First-principles data

| crystal | space group | functional | wavelength (dip in reflectance) [nm] | reflectance (dip in reflectance) [%] |
|---|---|---|---|---|
| Co2C | Pnnm | DFT (r2SCAN) | 480 | 48 |
| GaAl2Ge | R3m | DFT (r2SCAN) | 500 | 62 |
| erbium cobalt boride ErCo2B2 | I4/mmm, No. 139 | DFT (r2SCAN) | 400 | 36 |
| barium niobium oxide BaNb7O9 | P4/mmm, No. 123 | DFT (r2SCAN) | 460 | 39 |
| intermetallic TiFe4Ga | F-43m, No. 216 | DFT (r2SCAN) | 510 | 51 |
| intermetallic Ca2IrCu | Amm2, No. 38 | DFT (r2SCAN) | 430 | 43 |
| ordered Ba0.2Sr0.8Mg | P4/mmm, No. 123 | DFT (r2SCAN) | 720 | 51 |
| ordered Hf0.5Zr0.5As0.5P0.5 | P63mc, No. 186 | DFT (r2SCAN) | 400 | 41 |